Simulation summary

Within RPBE, an ordered alloy with S on 1 of 16 Ru sites in Ru (space group P63/mmc) (neutral Ru15S cell of symmetry Pm) is found to have a mean lattice parameter ⟨a⟩ (host-cell basis) of 2.736 Å, a mean lattice constant b of the host's cell of 2.750 Å, a mean c lattice constant per host cell of 4.328 Å and a mean cell angle γ of the host's cell of 120.05 deg.